DFT results

harmonic transition-state theory on r2SCAN+rVV10//rev-vdW-DF2 run on formation of HCO* and OH* from HCOOH* on ruthenium (10-15) precovered with CO at an areal density of 8.9 × 10¹⁴ cm⁻², 1.35 nm² cell (remark: the same calculation in rev-vdW-DF2 missed its lab check on clean surfaces' barriers; the barrier may be too high, as the path starts above the reactants' lowest state; the layer rearranges into a higher form than its reference, and a lower one may exist; the search may have missed a lower arrangement of the layer; any barrier to entering the layer is left out) finished: common logarithm of the reaction probability per surface collision from the gas phase at 300 °C, layer blocking not included = -3.3
harmonic transition-state theory on r2SCAN+rVV10//rev-vdW-DF2 run on the reaction NbI5* → NbI4* + I* on Si-terminated NbSi2(10-12) precovered with 13.7 Si per nm², 1.53 nm² cell (remark: the same calculation in rev-vdW-DF2 missed its lab check on clean surfaces' barriers; the layer has a lower arrangement that the search missed; the barrier may be too high, as the path starts above the reactants' lowest state; no saddle was found on the path; may be too fast, as any rise to the separated fragments isn't counted) finished: log10 of the reaction probability per incident gas molecule at 300 °C = 0.0
harmonic transition-state theory on RPBE//rev-vdW-DF2 run on H2* → 2 H* over hfac-covered Ir(211) at an hfac density of 2.2 nm⁻², 1.82 nm² cell, hfac: hexafluoroacetylacetonate (remark: any barrier to entering the layer is left out; the saddle is mainly another motion than the bond's breaking) finished: common logarithm of the reaction probability per surface collision from the gas phase at 300 °C, layer blocking not included = -3.3
harmonic transition-state theory on rev-vdW-DF2 run on reaction Ni(CH2CHCH2)(Cp)* → Ni(CH2CCH2)(Cp)* + H* on Si-terminated NiSi2(111) precovered with 5.2 I per nm², 1.15 nm² cell (remark: this method missed its lab check on clean surfaces' barriers; any barrier to entering the layer is left out; may be too fast, as any rise to the separated fragments isn't counted) finished: common logarithm of the reaction probability per surface collision from the gas phase at 300 °C, layer blocking not included = -4.7
harmonic transition-state theory on rev-vdW-DF2 run on reaction Rh(cod)(Cp)* → Rh(cod)* + (Cp)* on Rh(211) precovered with 1.1 (Cp) per nm², 1.78 nm² cell, cod: 1,5-cyclooctadiene (remark: this method missed its lab check on clean surfaces' barriers; may be too fast, as any rise to the separated fragments isn't counted) finished: common logarithm of the reaction probability per surface collision from the gas phase at 300 °C, layer blocking not included = 0.0
harmonic transition-state theory on RPBE//rev-vdW-DF2 run on reaction MoH2Cp2* → MoHCp2* + H* on Mo(110) precovered with 11.4 O per nm², 1.75 nm² cell (remark: the layer has a lower arrangement that the search missed; the barrier may be far too high, as the path may not begin at the reactant's lowest pose; the layer rearranges into a higher form than its reference, and a lower one may exist; only an estimate, as no saddle converged; may be too fast, as any rise to the separated fragments isn't counted) finished: common logarithm of the reaction probability per surface collision from the gas phase at 300 °C, layer blocking not included = -15.5
harmonic transition-state theory on rev-vdW-DF2 run on reaction Ru(acac)2(CO)2* → Ru(acac)2(CO)* + CO* on Al-terminated RuAl(100) precovered with 2.5 CH3 per nm², 1.61 nm² cell, acac: acetylacetonate (remark: this method missed its lab check on clean surfaces' barriers; any barrier to entering the layer is left out; may be too fast, as any rise to the separated fragments isn't counted) finished: common logarithm of the reaction probability per surface collision from the gas phase at 300 °C, layer blocking not included = 0.0
harmonic transition-state theory on r2SCAN+rVV10//rev-vdW-DF2 run on elementary step CoH(PF3)4* → Co(PF3)4* + H* on CoSi(100) (Co/Si termination, CH3 precoverage 5.1 nm⁻²), 1.56 nm² cell (remark: the same calculation in rev-vdW-DF2 missed its lab check on clean surfaces' barriers; the barrier may be too high, as the path starts above the reactants' lowest state; the slab's lower magnetic state isn't used; may be too fast, as any rise to the separated fragments isn't counted) finished: common logarithm of the reaction probability per surface collision from the gas phase at 300 °C, layer blocking not included = -9.3